LAK on r2SCAN geometries gives an O atom (of a hydroxyl; neighbours Ga at 1.87 Å (which has 4 O), In at 2.21 Å (6 O); H at 0.991 Å; 0.99 Å from the defect) at interstitial H (charge +1; as a hydroxyl; nearest metals Ga at 2.4 Å, Ga at 2.5 Å, In at 2.5 Å, In at 2.6 Å and Zn at 3.3 Å) in amorphous InGaZnO4 (remark: such values missed their lab check; a learned potential made the glass) a quadrupole coupling C_Q of ¹⁷O of 6.54 MHz and a field-gradient asymmetry η of 0.75. HSE gives Cr on Si's site in α-quartz SiO2 (P3221) (net spin 2 μB at charge 0 and 3 μB at charge -1) a transition level above valence band (0/-1) of 4.70 eV and a transition level below conduction band (0/-1) of 3.12 eV.